fluorinated monoclinic HfO2(-111), with 18.3 F per nm², surface Hf atom (bonded to 5 F, and to F of the adsorbate; 0.1 Å above the adsorbate-free surface's top heavy atom) beside reacted F2 (split into 2 × F (on Hf)), coverage 0.76 per nm² by HSE06 ΔSCF on r2SCAN+rVV10 geometries (remark: its lab check passed, but had no case like this; the surface is metastable, as it has a lower form; its calibration, in a metal, may not carry over; other products may be lower; less sure for a transition metal in a compound) => core-level Hf 4f7/2 binding energy (from the vacuum level of the adsorbate-free surface, calibrated to one measured line) 26.09 eV
S_Al in Al<sub>3</sub>Ti(110) (Al-terminated, top-plane site) by r2SCAN+rVV10 on rescaled rev-vdW-DF2 geometries (remark: the same calculation in rev-vdW-DF2 missed its lab check on pure metals) => substitution energy (S taken from gaseous H2S minus H2, Al returned to solid Al) -1.09 eV
h-BN, vacancy on the B sublattice, at the measured lattice, charge -3, atom: B with 4 N at 1.50 to 1.66 Å, 2.9 Å from the defect by DFT-r2SCAN => Bader charge of B (ground state) 2.24 e, change in the Bader charge of B (from the perfect crystal) 0.02 e
Si substituting for Ti at the metastable form of the coincidence interface of C54 TiSi2(001) with N-terminated TiN(111), area per antisite 1.38 nm², commensurate at 7:19 surface cells, twist angle of 4.2°, in-plane strains of -3.1% and -3.6% in TiN, lattice axes labelled a < b < c by DFT-r2SCAN (remark: this method missed its lab check; an idealized interface, with no sites tried inside the TiN; the clean interface may be only metastable; the fracture surfaces are metastable; the host has moments that may be an artifact; the conductor would break within itself first) => Rice-Wang change in the work of separation per antisite atom (negative if embrittling) (antisite atom on the TiN fracture surface) -4.31 eV, change in the work of separation per area (antisite atom on the TiN fracture surface) -0.50 J/m²
initially unpassivated iridium (111) surface with bromine adsorbed to an areal density of 11.8 atoms/nm², removal of one surface atom as IrBr2(g), surface area of 0.76 nm² per cell by r2SCAN+rVV10 (remark: not checked against measurements; a rebuilt layer, which a real surface needn't reach; an upper bound) => removal energy (at the easiest site found, with any ligands taken from the surface) 3.27 eV
Ni<sub>5</sub>Sb<sub>2</sub> (nickel antimonide) (C2/m, no. 12), r²SCAN geometry, b < c < a setting by HSE06 + Boltzmann transport with a constant mean free path (remark: not checked against measurements) => transverse orbital magnetoresistance Δρ/ρ (averaged over three axes, with field times mean free path at 100 T nm) 3.9 %, transverse orbital magnetoresistance Δρ/ρ (averaged over three axes, with field times mean free path at 1000 T nm) 75 %, longitudinal orbital magnetoresistance Δρ/ρ (averaged over three axes, with field times mean free path at 100 T nm) 2.2 %, longitudinal orbital magnetoresistance Δρ/ρ (averaged over three axes, with field times mean free path at 1000 T nm) 33 %
N(O) substitutional point defect at the 180° domain wall with (010) wall plane in FE orthorhombic Pca2_1 Hf<sub>0.5</sub>Zr<sub>0.5</sub>O<sub>2</sub>, for a defect in the -1 charge state on the 3-fold oxygen site at (0.25, 0.75, 0.25) of the nonpolar parent cell, one per 53 Å² of wall, cation layers alternating along c, tetragonal distortion unreversed, polar layers in registry, wall advancing without O leaving its cation tetrahedron by r2SCAN+rVV10 (remark: not checked against measurements) => barrier for the same area of wall without the defect 0.141 eV
gas-phase reaction Cr(C2H4)(CO)5 → Cr(C2H4)(CO)4 + CO by a collision-limit estimate on CCSD(T)//PBE0-D3(BJ) (remark: not checked against measurements; the program warned about an electronic state) => log10 of an upper bound on the high-pressure rate constant in s⁻¹ (200 °C) 2.8, log10 of an upper bound on the high-pressure rate constant in s⁻¹ (300 °C) 5.5, log10 of an upper bound on the high-pressure rate constant in s⁻¹ (400 °C) 7.4